## InRu$_{3}$Nb$_{2}$ (P4/mmm), (110) face, film thickness 9.0 Å
HSE06 results
DOS near E$_{F}$ (about ±0.2 eV): 0.374 states/eV per atom

## RhFeBaAs$_{2}$ (I-4m2), (100) face, film thickness 7.9 Å
HSE12 results
calculated band-gap energy: 0.00 eV

## Au2ZnAl2 (Pmmn), (010) surface, 8.7 Å film
vdW-DF-cx results
DOS near E$_{F}$ (about ±0.2 eV): 0.346 states/eV per atom

## GaInP$_{2}$ (P3m1), neutral V$_{\mathrm{In}}$, 36-atom supercell
PBEsol results
remark: doubtful
total spin moment m$_{s}$ of the cell: 0.248 Bohr magnetons
maximum local spin moment: 0.050 Bohr magnetons

## Al$_{4}$Co$_{2}$Ru$_{3}$Nb (P4mm), (110) face, film thickness 6.4 Å
PBEsol results
average distance from each atom to its closest neighbor: 2.496 Å
height difference between the highest and lowest nuclei in the film: 4.515 Å
minimum nearest-neighbour distance: 2.385 Å

## GaIn$_{2}$Zr (P4/mmm)
HSE06 results
DOS near E$_{F}$ (about ±0.4 eV): 0.349 states/eV per atom

## AgTi$_{2}$ZrN (P4/mmm), neutral Ti$_{\mathrm{Ag}}$, 30-atom cell, chemical potentials of the pure elements
HSE06 results
remark: doubtful: it includes the strain energy of another functional's geometry
energy of formation: -0.14 eV

## IrMnTiGe (F-43m), (110) face, film thickness 6.3 Å
HSE06 results
remark: doubtful
work function Φ: 4.62 eV

## CaCrMoO6 (Cm, No. 8)
BLYP results
total magnetic moment per atom: 0.22 μ_B/atom

## K2NiF4-type distrontium ruthenate
r²SCAN results
DOS near E$_{F}$ (about ±0.4 eV): 0.459 states/eV per atom

## WVS3Se (P3m1), P substituting for S (site 1 of 6), 1 in 18
rVV10 results
energy of substitution: 1.78 eV

## trirutile nickel tantalate, (100) face, film thickness 7.1 Å
HSE12s results
calculated band-gap energy: 4.43 eV

## ZrPdGe (P21/m), (010) surface, 5.9 Å film
PBEsol results
DOS near E$_{F}$ (about ±0.2 eV): 0.650 states/eV per atom

## GaPt$_{2}$Si (P2$_{1}$/m)
HSE06 results
calculated band-gap energy: 0.00 eV

## MnSrSi, (100)-oriented slab, roughly 10 angstroms thick, using the ordered phase's crystallographic axes, outermost strontium atoms replaced by calcium
HSE06 results
total magnetic moment per atom: 1.05 μ_B/atom

## Zn$_{2}$MgS$_{3}$ (P31m), neutral V$_{\mathrm{S}}$ (next to 1 Mg and 3 Zn), 36-atom supercell
r²SCAN results
mean radial shift ⟨Δr⟩ of the defect's first neighbours (negative if inward): -0.193 Å
largest displacement of a host atom: 0.602 Å

## Zn$_{4}$IrY (F-43m), neutral Zn$_{\mathrm{Ir}}$, 24-atom cell, chemical potentials of the pure elements
PBEsol results
energy of formation: 2.65 eV

## Nb2Si (I4/mcm), (101) surface, 3.9 Å film
r2SCAN+SOC results
DOS near E$_{F}$ (about ±0.2 eV): 0.815 states/eV per atom

## Co$_{3}$MoSi$_{5}$ (P3m1), (11-20) face, film thickness 7.5 Å
HISS results
work function Φ: 4.94 eV

## Ti6C2N (P42/mnm), (001) surface, 9.2 Å film
HSE06 results
calculated band-gap energy: 0.00 eV

## CuRbO (I4/mmm), Ba$_{\mathrm{Rb}}$, 1 of 12 replaced
TM results
remark: doubtful
total spin moment m$_{s}$ of the cell: 0.252 Bohr magnetons
maximum local spin moment: 0.005 Bohr magnetons

## Y2Pd2Pt4Si (C2/m)
PBEsol results
DOS near E$_{F}$ (about ±0.4 eV): 0.310 states/eV per atom

## HgRbF$_{2}$Br (P2$_{1}$/m), (110) face, film thickness 11.7 Å
r²SCAN results
electron affinity: 4.07 eV

## AgRuZrSc (P4mm), (110) face, film thickness 6.7 Å
LDA results
DOS near E$_{F}$ (about ±0.2 eV): 0.753 states/eV per atom

## Sr2Mg5In3 (P-4m2), neutral In-on-Sr antisite, 30-atom cell
PBEsol results
DOS near E$_{F}$ (about ±0.4 eV): 0.465 states/eV per atom

## Mo$_{2}$WNb (Immm)
optB86b-vdW results
DOS near E$_{F}$ (about ±0.2 eV): 0.459 states/eV per atom
mean carrier speed at the Fermi energy: 7.540 10⁵ m/s

## ZnCoHf$_{4}$ (P4/mmm)
GAM results
DOS near E$_{F}$ (about ±0.4 eV): 0.748 states/eV per atom
spin polarization near E$_{F}$: -3.30 %
maximum local spin moment: 1.125 Bohr magnetons

## ThPbI6 (P-31c), Te substituting for I, 1 in 24
PBEsol results
total spin moment m$_{s}$ of the cell: 1 Bohr magnetons
maximum local spin moment: 0.451 Bohr magnetons

## Nb$_{3}$Si$_{2}$ (P4/mbm)
r2SCAN+SOC results
DOS near E$_{F}$ (about ±0.4 eV): 0.541 states/eV per atom

## Pd$_{3}$RuSc$_{4}$ (P4/mmm), (110) face, film thickness 6.8 Å
HSE06 results
DOS near E$_{F}$ (about ±0.2 eV): 0.517 states/eV per atom

## MgLaCuGa2 (I-4m2)
PBEsol results
average volume per atom: 19.9 Å³ per atom

## AgAuF$_{6}$ (P312), O$_{\mathrm{F}}$, 1 of 18 replaced
r2SCAN+D3(BJ) results
total spin moment m$_{s}$ of the cell: 1 Bohr magnetons
maximum local spin moment: 0.525 Bohr magnetons